Calculated properties

PBE gives a (010)-oriented GaAlSb₂ surface in No. 8 (thickness t = 8.8 Å) a mean nearest-neighbour distance of 2.683 Å, a film thickness t from the outermost nuclear positions of 7.227 Å and a shortest interatomic distance of 2.669 Å.

PBEsol predicts that a (11-20)-oriented CaMgS₂ surface in No. 166 (thickness t = 5.7 Å) has a mean nearest-neighbour distance of 2.580 Å, a film thickness t from the outermost nuclear positions of 3.937 Å and a shortest interatomic distance of 2.516 Å.

PBEsol gives a (10-10) surface slab of TaN (~8 Å thick, outermost Ta replaced by W) a mean nearest-neighbour distance of 2.059 Å, a distance between the outermost atomic planes of 5.521 Å and a substituent–host nearest-neighbor distance in the film of 2.033 Å.

PBEsol gives a (100)-oriented TaTe₄ surface in No. 124 (thickness t = 13.0 Å) a mean nearest-neighbour distance of 2.870 Å, a film thickness t from the outermost nuclear positions of 10.84 Å and a shortest interatomic distance of 2.847 Å.

PBEsol predicts that a (110)-oriented rock salt BaTe surface (thickness t = 12.3 Å) has a mean nearest-neighbour distance of 3.400 Å, a film thickness t from the outermost nuclear positions of 9.801 Å and a shortest interatomic distance of 3.351 Å.

PBEsol predicts that a (110)-oriented CsCl-type HfCo surface (thickness t = 11.0 Å) (remark: not the ground state) has a mean nearest-neighbour distance of 2.613 Å, a film thickness t from the outermost nuclear positions of 8.851 Å and a shortest interatomic distance of 2.500 Å.

PBEsol predicts that the (010) surface of Sn2STe in Cm (8.5 Å film) has a mean nearest-neighbour distance of 2.725 Å, a film thickness t from the outermost nuclear positions of 6.514 Å and a shortest interatomic distance of 2.635 Å.

PBE predicts that a (11-20)-oriented TaNbC₂ surface in No. 187 (thickness t = 3.7 Å) has a mean nearest-neighbour distance of 2.098 Å, a film thickness t from the outermost nuclear positions of 2.965 Å and a shortest interatomic distance of 2.011 Å.

PBEsol gives a (110) surface slab of InN (~11 Å thick, outermost In replaced by Al) a mean nearest-neighbour distance of 2.008 Å, a distance between the outermost atomic planes of 8.197 Å and a substituent–host nearest-neighbor distance in the film of 1.868 Å.

PBEsol gives a (100)-oriented PdSeS surface in No. 29 (thickness t = 8.5 Å) a mean nearest-neighbour distance of 2.274 Å, a film thickness t from the outermost nuclear positions of 6.816 Å and a shortest interatomic distance of 2.216 Å.

r2SCAN gives a (010)-oriented TlBS₃ surface in No. 14 (thickness t = 11.8 Å) a mean nearest-neighbour distance of 2.158 Å, a film thickness t from the outermost nuclear positions of 9.704 Å and a shortest interatomic distance of 1.900 Å.

PBE predicts that a (110)-oriented TiTaNbC₃ surface in No. 107 (thickness t = 8.9 Å) has a mean nearest-neighbour distance of 2.121 Å, a film thickness t from the outermost nuclear positions of 6.749 Å and a shortest interatomic distance of 2.045 Å.

PBEsol predicts that a (100)-oriented ZrTi₄N₅ surface in No. 12 (thickness t = 8.8 Å) has a mean nearest-neighbour distance of 1.994 Å, a film thickness t from the outermost nuclear positions of 7.549 Å and a shortest interatomic distance of 1.887 Å.

PBE predicts that a (110)-oriented RhAl₃ surface in No. 123 (thickness t = 4.0 Å) has a mean nearest-neighbour distance of 2.597 Å, a film thickness t from the outermost nuclear positions of 2.051 Å and a shortest interatomic distance of 2.539 Å.

PBE predicts that a (11-20)-oriented MoN surface in No. 194 (thickness t = 5.7 Å) has a mean nearest-neighbour distance of 2.080 Å, a film thickness t from the outermost nuclear positions of 4.117 Å and a shortest interatomic distance of 2.068 Å.

PBEsol gives a (010)-oriented TiPtSi₂ surface in No. 11 (thickness t = 7.4 Å) a mean nearest-neighbour distance of 2.455 Å, a film thickness t from the outermost nuclear positions of 5.921 Å and a shortest interatomic distance of 2.384 Å.

PBE predicts that a (111)-oriented Mo surface (thickness t = 4.6 Å) has a mean nearest-neighbour distance of 2.469 Å, a film thickness t from the outermost nuclear positions of 3.119 Å and a shortest interatomic distance of 2.407 Å.

LDA predicts that a two-dimensional crystal of Sb₈Se₆TeS₅ has a mean nearest-neighbour distance of 2.616 Å, a distance between the outermost atomic planes of 10.84 Å, an a-axis length of 3.909 Å, a b-axis length of 10.93 Å, an average distance from Te to its 2 nearest neighbors of 2.908 Å and an average distance from S to its 2 nearest neighbors of 2.616 Å.

PBEsol predicts that a (001)-oriented WMo₂Ge₄Si₂ surface in No. 12 (thickness t = 6.2 Å) has a mean nearest-neighbour distance of 2.580 Å, a film thickness t from the outermost nuclear positions of 4.259 Å and a shortest interatomic distance of 2.526 Å.

PBEsol gives a (111)-oriented Fe surface in No. 225 (thickness t = 7.9 Å) a mean nearest-neighbour distance of 2.400 Å, a film thickness t from the outermost nuclear positions of 5.884 Å and a shortest interatomic distance of 2.394 Å.

PBEsol gives a (100)-oriented PtPdGe₂ surface in No. 31 (thickness t = 3.7 Å) a mean nearest-neighbour distance of 2.513 Å, a film thickness t from the outermost nuclear positions of 2.774 Å and a shortest interatomic distance of 2.513 Å.

LDA gives a (010)-oriented InSb surface in No. 59 (thickness t = 17.5 Å) a mean nearest-neighbour distance of 2.962 Å, a film thickness t from the outermost nuclear positions of 14.91 Å and a shortest interatomic distance of 2.943 Å.

PBEsol gives a (101)-oriented Bi₂O₂Se surface in No. 139 (thickness t = 7.4 Å) a mean nearest-neighbour distance of 2.309 Å, a film thickness t from the outermost nuclear positions of 5.792 Å and a shortest interatomic distance of 2.152 Å.

LDA predicts that a (10-10)-oriented InGaO₃ II surface (thickness t = 11.4 Å) has a mean nearest-neighbour distance of 1.952 Å, a film thickness t from the outermost nuclear positions of 10.62 Å and a shortest interatomic distance of 1.812 Å.

PBEsol predicts that the (10-10) surface of Pt2Al3 in P-3m1 (7.3 Å film) has a mean nearest-neighbour distance of 2.464 Å, a film thickness t from the outermost nuclear positions of 5.815 Å and a shortest interatomic distance of 2.424 Å.

PBE+D3(BJ) gives a sheet of BiGaTa2Se8 in P2 (1 layer) a mean nearest-neighbour distance of 2.545 Å, a distance between the outermost atomic planes of 3.231 Å, an a-axis length of 6.364 Å and a b-axis length of 7.934 Å.

PBEsol predicts that a (110)-oriented CsK₃ surface in No. 123 (thickness t = 7.6 Å) has a mean nearest-neighbour distance of 4.486 Å, a film thickness t from the outermost nuclear positions of 4.788 Å and a shortest interatomic distance of 4.365 Å.

PBEsol predicts that a (010)-oriented Li₂LuBiS₄ surface in No. 12 (thickness t = 5.8 Å) has a mean nearest-neighbour distance of 2.551 Å, a film thickness t from the outermost nuclear positions of 4.013 Å and a shortest interatomic distance of 2.479 Å.

r²SCAN+D3(BJ) predicts that a two-dimensional crystal of WSeS in No. 12 (2 monolayers) has a mean nearest-neighbour distance of 2.443 Å, a distance between the outermost atomic planes of 9.859 Å and an average spacing between adjacent layers of 6.431 Å.

PBE+D3(BJ) gives a sheet of 3R-NbS2 in R3m (2 layers) a mean nearest-neighbour distance of 2.468 Å, a distance between the outermost atomic planes of 9.074 Å and an average spacing between adjacent layers of 5.937 Å.

PBEsol predicts that a (100)-oriented Ru₃Pt surface in No. 44 (thickness t = 8.1 Å) has a mean nearest-neighbour distance of 2.577 Å, a film thickness t from the outermost nuclear positions of 6.805 Å and a shortest interatomic distance of 2.541 Å.

PBE+D3(BJ) gives a sheet of Y2GeI2 in R-3m (3 layers) a mean nearest-neighbour distance of 2.979 Å, a distance between the outermost atomic planes of 28.05 Å and an average spacing between adjacent layers of 10.47 Å.